Computed values

r2SCAN ΔSCF on r2SCAN+rVV10 geometries predicts that a C atom (bonded to H and 2 C, and to Ru of the surface; C-C 1.44 to 1.45 Å, C-surface Ru 2.40 Å) of intact adsorbed CpH on Ru(0001) slab with an ordered (2×2) overlayer of O adatoms in threefold hcp positions (¼ monolayer) (surface coverage 0.99 nm⁻²) (remark: its lab check passed, but had no case like this; a bond of the surface opens) has a C 1s binding energy (referenced to the Fermi level, calibrated to one measured line) of 284.30 eV.
r2SCAN ΔSCF on r2SCAN+rVV10 geometries gives a C atom (in a molecule with no bond to the surface; bonded to 3 C and Ru; one of 2 alike) of intact adsorbed Ru(EtCp)2 on hydroxylated α-Al2O3(0001), with 15.3 bridging OH per nm² (coverage 0.73 per nm²) (remark: its lab check passed, but had no case like this) a C 1s BE (vs. E_vac of the adsorbate-free surface, one-point calibration to experiment) of 289.11 eV.
HSE06 ΔSCF on r2SCAN+rVV10 geometries gives a C atom (in C2H5; bonded to 2 H and C, and to Zr of the surface; C-C 1.52 Å, C-surface Zr 2.27 Å) of the adsorbed product of the step ZnEt* → Zn* + Et* (earlier: ZnEt2 dissociates at its bond to Et) on bare, unpassivated (-111) surface of the monoclinic polymorph of ZrO2 (surface coverage 0.75 nm⁻²) (remark: its lab check passed, but had no case like this; the product may have lower forms) a C 1s BE (vs. E_vac of the adsorbate-free surface, one-point calibration to experiment) of 287.62 eV.
r2SCAN ΔSCF on r2SCAN+rVV10 geometries predicts that a C atom (in C2H6HfN; bonded to 3 H and N; one of 2 alike) of the adsorbed product of the step O-H* + (O)2Hf(NMe2)2* → (O)3Hf(NMe2)* + HNMe2 (earlier: Hf(NMe2)4 binds at O-H and loses NMe2 as HNMe2, then the grafted group loses NMe2 as HNMe2 to another O-H) on hydroxyl-covered monoclinic HfO2(001) with a bridging OH density of 7.6 × 10¹⁴ cm⁻² (surface coverage 0.95 nm⁻²) (remark: its lab check passed, but had no case like this; the product may have lower forms) has a C 1s BE (vs. E_vac of the adsorbate-free surface, one-point calibration to experiment) of 290.19 eV.
r2SCAN ΔSCF on r2SCAN+rVV10 geometries predicts that a C atom (in C6H18N3Zr; bonded to 3 H and N; one of 6 alike) of the adsorbed product of the step N-H* + Zr(NMe2)4 → N-Zr(NMe2)3* + HNMe2 on α-cristobalite SiO2(101) with a surface NH2 density of 4.9 nm⁻² (surface coverage 0.61 nm⁻²) (remark: its lab check passed, but had no case like this; one of several forms of this termination; the surface is metastable, as it has a lower form; the product may have lower forms) has a C 1s BE (vs. E_vac of the adsorbate-free surface, one-point calibration to experiment) of 289.74 eV.
HSE06 ΔSCF on r2SCAN+rVV10 geometries predicts that a C atom (in a molecule with no bond to the surface; bonded to H, O and 2 C) of intact adsorbed iPrOH on amorphous Si3N4 with 4.3 NH2 and 4.3 NH per nm² (coverage 0.86 per nm²) (remark: its lab check passed, but had no case like this; one small patch, and a learned potential made the glass; the surface is metastable, as it has a lower form) has a C 1s BE (vs. E_vac of the adsorbate-free surface, one-point calibration to experiment) of 290.83 eV.
r2SCAN ΔSCF on r2SCAN+rVV10 geometries predicts that a C atom (bonded to 3 H and In; one of 2 alike) of intact adsorbed (3-dimethylaminopropyl)dimethylindium on bare (111)-oriented copper surface (surface coverage 1.14 nm⁻²) (remark: its lab check passed, but had no case like this; partly dissociated, with a bond stretched by over 18%; at best metastable, as a reacted form is lower) has a C 1s binding energy (referenced to the Fermi level, calibrated to one measured line) of 282.73 eV.
r2SCAN ΔSCF on r2SCAN+rVV10 geometries gives a C atom (in C2H8NSi; bonded to 3 H and N; one of 2 alike) of reacted SiH3(NMe2) (split into C2H8NSi (on Al and N) and H (on Al)) on bare AlN(10-10) surface (surface coverage 1.08 nm⁻²) (remark: its lab check passed, but had no case like this; other products may be lower) a C 1s BE (vs. E_vac of the adsorbate-free surface, one-point calibration to experiment) of 291.26 eV.